Calculations on neutral H in an interstitial position (H_i) in β-plutonium sesquioxide (30-atom supercell) with PBEsol (remark: doubtful) yield a density of states N(E) averaged over approximately EF ± 0.4 eV of 1.664 states/eV per atom and a DOS spin polarization near EF of 99.99 %.
With LDA, we obtain for MnCu2Ga (space group P4/mmm) a density of states N(E) averaged over approximately EF ± 0.4 eV of 0.485 states/eV per atom and a highest spin magnetic moment among all atomic sites of 2.997 Bohr magnetons.
With r²SCAN+SOC, we obtain for Sr9Al8SnSi18 (space group C2/m) (dopants on mutually distant sites) a density of states N(E) averaged over approximately EF ± 0.4 eV of 0.187 states/eV per atom.
Calculations on Ag2CuAl (space group P4mm) with PBEsol yield a density of states N(E) averaged over approximately EF ± 0.4 eV of 0.251 states/eV per atom.
With HSE06, we obtain for a Pd-for-Ru substitution (Pd_Ru) in Ba2RuIrGa6 (space group Fm-3m) (1 of 4 replaced) a density of states N(E) averaged over approximately EF ± 0.4 eV of 0.245 states/eV per atom.
With PBEsol, we obtain for HfFe6Zn6 (space group C2/m) (remark: doubtful: it relaxed to a cell whose proportions differ from the given one's by over 8%) a density of states N(E) averaged over approximately EF ± 0.4 eV of 0.760 states/eV per atom, a DOS spin polarization near EF of -18.92 % and a highest spin magnetic moment among all atomic sites of 2.033 Bohr magnetons.
Calculations on a neutral native La interstitial (La_i) in LaPt3Sn (space group P4mm) (30-atom supercell) with mBEEF yield a density of states N(E) averaged over approximately EF ± 0.4 eV of 0.463 states/eV per atom.
Calculations on La2Zn2In3 (space group P2_1/m) with HSE06 (remark: doubtful: the average over energy may be far from the value at the Fermi level itself, and can even change the other way) yield a density of states N(E) averaged over approximately EF ± 0.4 eV of 0.327 states/eV per atom.